DFT results

Formula, Space group, System, Functional, Remark, a_iso(¹⁹F) [MHz], Anisotropic ¹⁹F hyperfine constant b (A∥ = a + 2b) [MHz]
ordered Hf0.5Zr0.5O2, Pc, "F substituting for O next to F substituting for O, polar orthorhombic phase, Hf and Zr in alternate (001) planes, charge -1, spin 1/2, on the O site with 1 Hf and 2 Zr at a mean 2.11 Å and the O site with 1 Hf and 2 Zr at a mean 2.11 Å, about C1 symmetry, nucleus: F with 1 Hf at 2.11 Å and 2 Zr at 2.14 to 2.32 Å, part of the defect, 2.32 Å from the atom with the most spin", hybrid DFT (HSE06), this charge is never the stable one; in a test radical the isotropic part was over 25% off the all-electron value, 40.4, 22.3